## Al$_{2}$MgO$_{4}$ (space group Cm)
HSE06 hybrid DFT results
calculated band gap E$_{g}$: 7.03 eV

## Ni$_{2}$Fe$_{3}$Ca (space group P6/mmm)
r2SCAN meta-GGA results
calculated band gap E$_{g}$: 0.00 eV

## CuAu-ordered AlGaAs$_{2}$ (space group P-4m2)
HSE06 hybrid DFT results
calculated band gap E$_{g}$: 1.85 eV

## BiNi$_{2}$V (space group I4/mmm)
r2SCAN meta-GGA results
calculated band gap E$_{g}$: 0.00 eV

## Nb$_{2}$SnO$_{7}$ (space group C2/c)
r2SCAN meta-GGA results
calculated band gap E$_{g}$: 3.23 eV

## Mg$_{5}$Y (space group P2$_{1}$/m)
r2SCAN meta-GGA results
calculated band gap E$_{g}$: 0.00 eV

## KAg3GaTa3O12 (space group R-3)
r2SCAN meta-GGA results
calculated band gap E$_{g}$: 0.00 eV

## NaKSb$_{2}$F$_{10}$ (space group P1)
r2SCAN+rVV10 results
calculated band gap E$_{g}$: 3.27 eV

## CaPoO$_{3}$ (space group Pnma)
HSE06 hybrid DFT results
calculated band gap E$_{g}$: 4.41 eV

## Sr$_{2}$Ba$_{2}$SiTe$_{2}$ (space group I2$_{1}$2$_{1}$2$_{1}$)
HSE06 hybrid DFT results
calculated band gap E$_{g}$: 1.12 eV

## NaHf2V2Ge2O (space group P4/nmm)
r2SCAN meta-GGA results
calculated band gap E$_{g}$: 0.00 eV

## YBiFeCrO6 (space group Pc)
HSE06 hybrid DFT results
calculated band gap E$_{g}$: 2.56 eV

## Hf$_{2}$B$_{2}$O$_{7}$ (space group Pnma)
HSE06 hybrid DFT results
calculated band gap E$_{g}$: 6.57 eV

## Zn4TiMo3O12 (space group Cm)
DD-RSH-CAM with spin-orbit coupling results
calculated band gap E$_{g}$: 2.99 eV

## LuCsTe$_{2}$ (space group P6$_{3}$/mmc)
r2SCAN+rVV10 results
calculated band gap E$_{g}$: 1.58 eV

## AlNaSe$_{2}$ (space group Pna2$_{1}$)
HSE06 hybrid DFT results
calculated band gap E$_{g}$: 3.79 eV